PBE0-D3(BJ)//ωB97X-D3(BJ) gives dissociative electron attachment to gas-phase VF4 yielding VF3⁻ + F (remark: not checked against measurements; a structure keeps a stray imaginary mode) a 0 K thermochemical threshold energy of 2.80 eV.
r2SCAN+rVV10 gives the reaction O-H* + O-GaEt2* → (O)2GaEt* + C2H6 (later ligand exchange; following O-H* + GaEt3 → O-GaEt2* + C2H6; the grafted Ga is bonded to one O and one OH of the surface) on hydroxylated α-Al2O3(0001) with 15.3 bridging OH/nm² (1.37 nm² simulation cell) a R(H-C) in the transition-state geometry, new bond of 1.49 Å, a R(Ga-O) in the transition-state geometry, new bond of 1.88 Å, a transition-state interatomic distance of the O–H bond broken in the reaction of 1.15 Å, a transition-state interatomic distance of the Ga–C bond broken in the reaction of 2.20 Å and a lower bound on the imaginary mode frequency at the first-order saddle point of 675 1/cm.
r2SCAN meta-GGA gives an O atom (neighbours Ga at 1.88 Å (which has 5 O), Ga at 1.90 Å (5 O), Ga at 1.95 Å (5 O); H at 2.21 Å; 2.21 Å from the defect) at interstitial H (charge 0; as H on metal; nearest metals Ga at 1.8 Å, Ga at 2.5 Å, Ga at 2.5 Å, Ga at 2.8 Å and Ga at 3.0 Å) in Ga2O3 with an amorphous structure (remark: a learned potential made the glass; this form is never the stable one in HSE06) an oxygen-17 isotropic hyperfine coupling (HFC) of -46.4 MHz, a smallest-magnitude principal component of the oxygen-17 hyperfine interaction of -34.4 MHz, an intermediate-magnitude principal value of the ¹⁷O hyperfine tensor of -34.7 MHz and a largest-magnitude principal value of the ¹⁷O hyperfine tensor of -69.9 MHz.
ωB97M-V//r2SCAN+rVV10 predicts that the ligand transfer F* + AlCl(CH3)2 → CH3* + AlFCl(CH3), which hands CH3 to a top Hf atom (originally bonded to 5 F and 3 O) on fluorine-terminated m-HfO2(-111) with a F surface density of 18.3 nm⁻² (in-plane supercell area: 1.31 nm2) (remark: r2SCAN+rVV10 missed its lab check on barriers; a higher saddle may lie on the way; other bonds change too; the barrier may be largely the molecule's release from another site; the starting site has a lower form; the surface is metastable, as it has a lower form) has an intrinsic barrier from the adsorbed state of 1.07 eV, a saddle-point energy relative to the separated reactants of -0.43 eV, a reverse barrier from the adsorbed products of 0.69 eV and a maximum energy climb along the path through desorption, from any state to a later one of 1.87 eV.
transition-state theory on HSE06-D3(BJ)//r2SCAN+rVV10 predicts that isopropoxodimethylaluminium adsorbed on a full inhibitor layer of (dimethylamino)trimethylsilane (bound by SiMe3(NMe2) + H* → SiC3H9* + C2H7N; 2.8 per nm²), less one molecule per cell, on amorphous SiO2 with 4.1 OH per nm² (1.45 nm² cell) (remark: not checked against measurements; one patch of a glass that a learned potential made; the slab has a lower form; with estimated vibrations) has an activation energy of non-dissociative desorption at 250 °C (Arrhenius) of 1.09 eV, a log10 k_des (k_des in s⁻¹) for desorption of the intact molecule at 150 °C of 7.0, a log10 k_des (k_des in s⁻¹) for desorption of the intact molecule at 250 °C of 9.5 and a log10 k_des (k_des in s⁻¹) for desorption of the intact molecule at 350 °C of 11.2.
HSE06 on r2SCAN+rVV10 geometries gives ZnO in the flat-layer P6_3/mmc-type hexagonal structure (planarity imposed), 58.3% of cation sites occupied by Mg (zero pressure, one Mg28Zn20O48 SQS) (remark: not checked against measurements) an energy relative to the wurtzite phase of 12.1 meV per formula unit.
ωB97M-V//ωB97X-D3(BJ) gives gaseous SiBrI3 (name: bromotriiodosilane) a vertical ionization potential of 9.54 eV.
RPBE//rev-vdW-DF2 predicts that the reaction SiH2SiH2* → 2 SiH2* on Co/Si-terminated CoSi(100) (remark: not checked against measurements) has a reaction energy with each species adsorbed separately of 0.32 eV.
PBE0-D3(BJ)//ωB97X-D3(BJ) gives the oxo-transfer reaction Ni(CO)3 + N2O → NiO(CO)3 + N2 in the gas phase (remark: the same calculation in ωB97M-V missed its lab check on transition metals' reaction enthalpies; a species has a lower, rearranged form) a heat of reaction ΔH at 298 K of 18.1 kJ/mol.
RPBE on rescaled r2SCAN geometries gives a free-standing 1.52 nm diameter [110] nanowire of RuAl (space group Pm-3m) (58 atoms per repeat, as Al29Ru29) (remark: functionals differ widely on its moments) an electronic density of states at the Fermi energy, N(E_F) of 0.837 states/(eV atom).
optB88-vdW//rev-vdW-DF2 predicts that CH3OH* → CH2OH* + H* on Mo(110) precovered with 6.2 Br/nm² (periodic surface cell of 1.12 square nanometres) (remark: the same calculation in rev-vdW-DF2 missed its lab check on clean surfaces' barriers) has a forward barrier E_a,fwd, referenced to the adsorbed reactant of 1.12 eV, an activation energy of the reverse reaction from the separately adsorbed products of 1.01 eV and a change in transition-state energy from the clean surface, with both energies relative to the gas of 0.32 eV.
r2SCAN on r2SCAN+rVV10 geometries predicts that an N atom (in C6H18N3Sn; bonded to 2 C and Sn, and to Rh of the surface; one of 2 alike) of reacted Sn(NMe2)4 (split into C6H18N3Sn (on Rh) and C2H6N (on Rh)) on Rh(111) (clean surface) (adsorbate coverage of 1.01 per nm²) (remark: other products may be lower) has a ground-state q_Bader(N) of -1.17 e, a QTAIM charge of N in the presence of the core hole, including the hole's charge of -1.16 e, a ΔN_Bader of the adsorbate (core-hole state minus ground state, overestimates charge transfer) of 0.73 and a difference between the highest and lowest initial-state N 1s shifts of like atoms of 0.23 eV.
r2SCAN+rVV10 predicts that wurtzite AlN with Lu on 33.3% of the cation sites ((0001) film at 0% biaxial strain, one quasi-random Al32Lu16N48 cell) has an effective coordination number of Al of 3.9, a mean Al bond length of 1.917 Å, an effective coordination number of Lu of 4.0, a mean Lu bond length of 2.165 Å, an effective coordination number of N of 3.6 and a mean N bond length of 1.962 Å.
rev-vdW-DF2 gives nitrogen interstitial in the subsurface region of Ir(111) (areal nitrogen concentration 1.7 nm⁻², lowest-energy configuration with the atom in the first 2.15 Å below the surface) a lowest of the three N normal-mode frequencies in a rigid host of 630 1/cm, a vibrational wavenumber of N in the frozen host (intermediate mode of three) of 640 1/cm and a N local vibrational mode (LVM) frequency, highest of three, host frozen of 654 1/cm.
r2SCAN+rVV10 predicts that a free-standing rutile (P42/mnm) TiO2(100) slab with 6 cation layers (biaxially strained by -2%, no adsorbates) (remark: not checked against measurements) has an average Bader charge per cation in cation layer 1 from each surface, both sides averaged of 2.27 e, an average Bader charge per cation in cation layer 2 from each surface, both sides averaged of 2.35 e and an average Bader charge per cation in cation layer 3 from each surface, both sides averaged of 2.35 e.
HSE06 hybrid DFT predicts that tetragonal CuAuSn (space group No. 139) (remark: not checked against measurements) has a total Fermi surface area, summed over both spins of 28.6 Å⁻², a ⟨v_F⟩ of 13.7 ×10⁵ m/s and an electronic density of states at the Fermi energy, N(E_F) of 0.255 states/(eV atom).